Computed values

Fe2PdPt3Ni2 (space group Pmmm) by MACE-MPA-0 (machine-learned potential) => softest optical mode frequency at q = 0 (negative if unstable) 85.77 cm⁻¹
ordered InP0.25As0.75 (space group Cmm2), +2.4% (100) biaxial strain by PET-OMAD-S+D3(BJ) (machine-learned potential) => softest optical mode frequency at q = 0 (negative if unstable) 48.69 cm⁻¹
WZ aluminium arsenide by SevenNet-0 (machine-learned potential) => softest optical mode frequency at q = 0 (negative if unstable) 83.02 cm⁻¹
CdCl2 (cadmium dichloride) (space group R-3m), [0001], [1-100] shear strain component = +4.5% by LDA => softest optical mode frequency at q = 0 (negative if unstable) 134.0 cm⁻¹
NbMo (space group Cmmm), +1.5% shear strain between [010] and [100] by LDA => softest optical mode frequency at q = 0 (negative if unstable) 197.0 cm⁻¹
Mg5ZnO6 (space group P-3m1) by LDA => softest optical mode frequency at q = 0 (negative if unstable) 100.8 cm⁻¹, average electronic part of the relative permittivity 3.354, long-wavelength refractive index n∞ averaged over polarisation directions 1.831, extraordinary minus ordinary refractive index -0.015
MgZnO2 (space group R-3m), -1.5% biaxial strain in the (0001) plane by LDA => softest optical mode frequency at q = 0 (negative if unstable) 178.0 cm⁻¹
ZnSe (zinc monoselenide), -1% (111) biaxial strain by PBE => softest optical mode frequency at q = 0 (negative if unstable) 197.8 cm⁻¹
LaLuF6 (space group P2/m) by PBE => softest optical mode frequency at q = 0 (negative if unstable) -54.05 cm⁻¹
ZrSnS4 (space group P2/m), -1% [001] uniaxial strain by PET-OMAD-S+D3(BJ) (machine-learned potential) => softest optical mode frequency at q = 0 (negative if unstable) 55.23 cm⁻¹
Y2Ga2AlN5 (space group R-3m) by MACE-MPA-0+D3(BJ) (machine-learned potential) => softest optical mode frequency at q = 0 (negative if unstable) -108.7 cm⁻¹
K2PbO3 (potassium metaplumbate) (space group Cmcm) by SevenNet-0 (machine-learned potential) => softest optical mode frequency at q = 0 (negative if unstable) -97.30 cm⁻¹
Sc5GaN6 (space group C2/m) by PET-MAD-S 1.6 (machine-learned potential) => softest optical mode frequency at q = 0 (negative if unstable) 99.70 cm⁻¹
Hf2NTe (space group Pmm2) by MACE-MPA-0 (machine-learned potential) (remark: doubtful: it relaxed to a cell whose proportions differ from the given one's by over 8%) => softest optical mode frequency at q = 0 (negative if unstable) 49.84 cm⁻¹
BeZnSeTe (space group Pmm2), +3.6% biaxial strain parallel to (100), zero out-of-plane strain by PBE+D3(BJ) => softest optical mode frequency at q = 0 (negative if unstable) 44.96 cm⁻¹
ordered Mg0.5Zn0.5 (space group P-6m2), -0.75% (0001) biaxial strain by LDA => softest optical mode frequency at q = 0 (negative if unstable) 142.7 cm⁻¹